First-principles data

We ran r²SCAN+rVV10 on a 3-atom Co cluster on Ru(0001), with a quarter layer of O in hcp hollows (2×2) (lowest form found, unreacted with the surface) (remark: this method missed its lab check; rests on an intact structure that is metastable against reacting with the surface; the program warned about an electronic state; the slab's magnetism may be an artefact) and found that its energy to detach one atom as an isolated adatom is 1.13 eV. When a 3-atom Cu cluster on the bare, p(2×2)-reconstructed Si(100) surface with buckled dimers (best structure from the search, no reaction with the substrate) is calculated with r²SCAN+rVV10 (remark: this method missed its lab check; may include a change of the surface itself; an atom lies within the surface), the energy to detach one atom as an isolated adatom is 0.44 eV. We ran DFT-PBEsol on a 3-atom Nb cluster on monolayer MoS2 (lowest form found, unreacted with the surface) (remark: the same calculation in r2SCAN+rVV10 missed its lab check; rests on an intact structure that is metastable against reacting with the surface; the program warned about an electronic state) and found that its energy to detach one atom as an isolated adatom is 3.07 eV and its binding energy per atom against free atoms (positive if bound) is 5.09 eV. We ran rev-vdW-DF2 on a 3-atom Mo cluster on α-cristobalite SiO2(101) with 4.9 single silanols per nm² (lowest form found, unreacted with the surface) (remark: the same calculation in r2SCAN+rVV10 missed its lab check; may include a change of the surface itself; rests on an intact structure that is metastable against reacting with the surface; the flat form isn't level) and found that its energy to detach one atom as an isolated adatom is 3.05 eV. When a 6-atom Sn cluster on hydroxylated α-Al2O3(0001), with 15.3 bridging OH per nm² (lowest form found, unreacted with the surface) is calculated with DFT-PBEsol (remark: the same calculation in r2SCAN+rVV10 missed its lab check; may include a change of the surface itself), the energy to detach one atom as an isolated adatom is 2.47 eV.